polar orthorhombic hafnium(IV) oxide [Pca2₁, orthorhombic], Ti–vacancy complex (Ti_Hf–V_Hf) by HSE06 (remark: the host may rearrange around Ti_Hf–v_Hf(-1); Ti_Hf–v_Hf can rearrange into a lower defect) => total magnetization for charge state q = -1 1 Bohr magnetons
beta-gallium sesquioxide [C2/m, monoclinic], Sn–Zr complex (Sn_Ga–Zr_Ga) by HSE06 => total magnetization for charge state q = +2 0 Bohr magnetons
alpha-Al2O3 [R-3c], vacancy of Al next to interstitial H by HSE06 (remark: the host may rearrange around v_Al–H_i(-4); v_Al–H_i(-4) may not be converged) => total magnetization for charge state q = -4 0 Bohr magnetons
4H-SiC [P63mc], F on C's site next to interstitial O by HSE06 => total magnetization for charge state q = +1 0 Bohr magnetons, total magnetization for charge state q = 0 1 Bohr magnetons